Calculations on delafossite copper(I) gallium oxide with r²SCAN yield a magnetic moment of 0.00 μ_B/atom.